Ru$_{2}$YB$_{2}$ [#70] by r2SCAN => formation energy -0.62 eV per atom
Na$_{2}$SO$_{3}$ [#147] by r2SCAN => depth of the self-trapped electron's level 4.16 eV, electron self-trapping energy 1.50 eV, self-trapping energy of an electron on a metal or metalloid 0.00 eV
Sn$_{4}$GeTe$_{4}$Se [#160] by r2SCAN => density 6.11 g/cm³, energy above competing phases 31 meV/atom, cohesive energy 3.09 eV/atom
In$_{2}$Mn$_{5}$Si [#139], (114) facet by PET-MAD, on structures that it relaxed and DFT didn't (remark: on the second side of (114), next to In, Mn and Si) => energy of N2's fragments side by side by a learned potential, which relaxed the structures -2.71 eV
thortveitite (Sc2Si2O7) [C2/m] by r2SCAN => calculated least direct gap 5.13 eV
CdNa$_{2}$F$_{4}$ [#55] by r²SCAN+rVV10 => density 4.23 g/cm³, energy above competing phases 23 meV/atom, cohesive energy 3.78 eV/atom
ordered Hg$_{0.5}$Cd$_{0.5}$O [#12], (100) facet by r²SCAN+rVV10 => surface energy 0.75 J/m²
Ti9O2N4 [P-3c1], (11-20) surface by r2SCAN => surface energy 2.60 J/m²